{"formula": "Mg4IrCu2", "sg": "R-3m", "case": "(0001) surface, 14.1 Å film", "xc": "LDA", "near-Fermi-level density of states (DOS, window half-width ≈ 0.2 eV) [states/eV per atom]": 0.563}
{"formula": "tetragonal Y2ScAu2", "sg": "P4/mbm, tetragonal", "xc": "r²SCAN", "near-Fermi-level density of states (DOS, window half-width ≈ 0.2 eV) [states/eV per atom]": 1.380}
{"formula": "rhombohedral Hf2TiTe6", "sg": "R-3, rhombohedral", "case": "nanosheet, 1 layer", "xc": "LDA", "remark": "doubtful: the k-mesh, or the interpolation on it, may be too coarse", "near-Fermi-level density of states (DOS, window half-width ≈ 0.2 eV) [states/eV per atom]": 0.457}
{"formula": "tetragonal Sc2BiO(100) surface", "sg": "P4/nmm, tetragonal", "case": "10.5 Å film", "xc": "GGA-PBEsol", "near-Fermi-level density of states (DOS, window half-width ≈ 0.2 eV) [states/eV per atom]": 0.586}
{"formula": "tetragonal YbNi2Ge2(100) surface", "sg": "I4/mmm, tetragonal", "case": "4.0 Å film", "xc": "HSE06", "remark": "doubtful", "near-Fermi-level density of states (DOS, window half-width ≈ 0.2 eV) [states/eV per atom]": 0.527}
{"formula": "tetragonal PrPd2Si2", "sg": "I4/mmm, tetragonal", "xc": "r²SCAN", "remark": "not the ground state; doubtful: the cell isn't fully relaxed", "near-Fermi-level density of states (DOS, window half-width ≈ 0.2 eV) [states/eV per atom]": 1.437, "spin polarisation of the electronic states near the Fermi level [%]": 62.23, "maximum site-projected spin moment [Bohr magnetons]": 2.008}
{"formula": "TaMn2S6", "sg": "C2/m", "case": "sheet, 2 layers", "xc": "rVV10", "near-Fermi-level density of states (DOS, window half-width ≈ 0.2 eV) [states/eV per atom]": 0.413, "spin polarisation of the electronic states near the Fermi level [%]": -82.67, "maximum site-projected spin moment [Bohr magnetons]": 2.551}
{"formula": "HfRhCuAl", "sg": "F-43m", "case": "(110) surface, 6.6 Å film", "xc": "GGA-PBEsol", "near-Fermi-level density of states (DOS, window half-width ≈ 0.2 eV) [states/eV per atom]": 0.568}
{"formula": "monoclinic Zr2Ta3Ge4(010) surface", "sg": "P21/c, monoclinic", "case": "10.4 Å film", "xc": "BEEF-vdW", "near-Fermi-level density of states (DOS, window half-width ≈ 0.2 eV) [states/eV per atom]": 0.530}
{"formula": "tetragonal Ti2MoCu(110) surface", "sg": "P4/mmm, tetragonal", "case": "8.9 Å film", "xc": "r²SCAN", "near-Fermi-level density of states (DOS, window half-width ≈ 0.2 eV) [states/eV per atom]": 0.963}
{"formula": "MoRu2Al", "case": "slab cut parallel to the (110) plane, about 8 Å thick", "xc": "HSE06", "near-Fermi-level density of states (DOS, window half-width ≈ 0.2 eV) [states/eV per atom]": 0.556}
{"formula": "ScTi2PtN", "sg": "I4/mcm", "xc": "HSE06", "near-Fermi-level density of states (DOS, window half-width ≈ 0.2 eV) [states/eV per atom]": 0.216}